Computed values

With MACE-MPA-0 (machine-learned potential), we obtain for a Mg_Zn center in TiZnGa₂ (No. 123) (1-in-8 replacement) a substitution energy of 0.3 eV.